Within DFT (PBEsol), Cu substituting for Zn (site 3 of 3) in Zn3SO6 (R3) (1 in 12) is found to have a total magnetization of the cell of 0.998 μ_B and a maximum local spin moment of 0.547 μ_B. I substituting for Se (site 1 of 2) in LiGaSe2 (Pna21) (1 in 16) was studied in PBEsol+D3(BJ), where its total magnetization of the cell equals 0.926 μ_B and its maximum local spin moment equals 0.256 μ_B. Within DFT (PBEsol), an Al(Hf) center (site 1 of 2) in orthorhombic Hf3SnO8 (Immm, orthorhombic) (substituted fraction x = 1/6) (remark: doubtful: the moment doesn't fit the electron count, so bands are partly filled on this k-mesh) is found to have a total magnetization of the cell of 0.646 μ_B and a maximum local spin moment of 0.092 μ_B. Within DFT (PBEsol), a Mn(Si) center in tetragonal Ge4Si (I-4m2, tetragonal) (substituted fraction x = 1/6) is found to have a total magnetization of the cell of 3 μ_B and a maximum local spin moment of 3.043 μ_B. P substituting for S (site 1 of 5) in Zn6S5Se (P3m1) (6.67% P) was studied in DFT (PBEsol) (remark: doubtful), where its total magnetization of the cell equals 0.257 μ_B and its maximum local spin moment equals 0.035 μ_B. Within vdW-DF-cx, a Nb(i)⁰ center in tetragonal YGe2NbO8 (I-4, tetragonal) (24 atoms/cell) (remark: doubtful: the moment doesn't fit the electron count, so bands are partly filled on this k-mesh) is found to have a total magnetization of the cell of 0.881 μ_B and a maximum local spin moment of 0.304 μ_B. Within DFT (PBE), a Ni(Zn)⁰ center (6-fold site) in hexagonal Ni3Zn2O8 (P6_3mc, hexagonal) (26 atoms/cell) is found to have a total magnetization of the cell of 1.998 μ_B and a maximum local spin moment of 1.084 μ_B. A neutral Sb interstitial in BaSb2O6 (P-31m) (27-atom cell) was studied in DFT (PBEsol), where its total magnetization of the cell equals 0.988 μ_B and its maximum local spin moment equals 0.223 μ_B. A V(Al)⁰ center in rhombohedral aluminium trifluoride (32 atoms/cell) was studied in DFT-LDA, where its total magnetization of the cell equals 3 μ_B and its maximum local spin moment equals 0.391 μ_B. A V(N)⁰ center (site 8 of 8) in monoclinic SnGe2Si3N8 (Pm, monoclinic) (28 atoms/cell) was studied in DFT-LDA (remark: doubtful), where its total magnetization of the cell equals 0.106 μ_B and its maximum local spin moment equals 0.048 μ_B. Within DFT (PBE), P substituting for Si (site 3 of 11) in GeSi11 (P3m1) (1 in 44) (remark: doubtful) is found to have a total magnetization of the cell of 0.010 μ_B and a maximum local spin moment of 0.000 μ_B. A Mn(Zn) center in trigonal CdZnTe2 (P3m1, trigonal) (substituted fraction x = 1/9) was studied in DFT (PBEsol), where its total magnetization of the cell equals 5 μ_B and its maximum local spin moment equals 4.112 μ_B.